| Formula | Symmetry | Functional | Mean distance from the Zr site to its 6 nearest neighbours [Å] |
|---|---|---|---|
| Sn2ZrS4Se2 | C2/m | r2SCAN+D3(BJ) | 2.655 |
| ordered Hf₀.₅Zr₀.₅GeO₄ | C2/m | r²SCAN | 2.082 |
| ZrMo₃S₇Te | Pm | r2SCAN+D3(BJ) | 2.529 |
| Sr2CaZr3O9 | Pm | r²SCAN | 2.102 |
| SnZr₂Se₆ | C2/m | r2SCAN+rVV10 | 2.701 |
| Zr4CoSe8 | C2/m | r²SCAN | 2.705 |
| CrZr2NbN4 | C2/m | GGA-PBEsol | 2.249 |
| Zr₂HfN₃ | P2₁/m | GGA-PBEsol | 2.283 |